Task: estimate the HISS result for Ge2O6SnZn (C2/c).
Answer: calculated energy band gap 3.71 eV

Q: What does HSE06 give for Mo13V2 (P-1)?
A: The calculated energy band gap is 0.00 eV.

Q: What does HISS give for YB6 (Pm-3m)?
A: The calculated energy band gap is 0.00 eV.

Q: What does HSE12 give for InN3Sc2(100) (Pmmn) (9.6 Å film)?
A: The calculated energy band gap is 1.26 eV.